Simulation summary

Crystal	System	Method	Remark	Result
tin on the gallium site with added hydrogen near the interface of a-HfO2 on a-InGa3Zn2O8	distance from interface 1 into the amorphous InGa3Zn2O8: 1.2 Å	HISS	one site in one model; one charge is only metastable; includes a wider rearrangement of the stack; the same calculation in HSE06 missed its lab check	ε(+2/+1) − E_VBM, a-InGa3Zn2O8 5.25 eV
near-interfacial Ga_i defect in an a-Al2O3/a-InGa3Zn2O8 stack	6.8 Å into the amorphous InGa3Zn2O8 from interface 1, bonded to 4 O at charge +3, bonded to 1 In + 3 O at charge +1	HSE06	one site in one model; one charge is only metastable; includes a wider rearrangement of the stack; not converged with the cell's size; this method missed its lab check	ε(+3/+2) − E_VBM, a-InGa3Zn2O8 4.32 eV; Ec − E(+3/+2), amorphous InGa3Zn2O8 -1.46 eV; ε(+3/+2) − E_VBM, a-Al2O3 4.10 eV; Ec − E(+3/+2), amorphous Al2O3 1.34 eV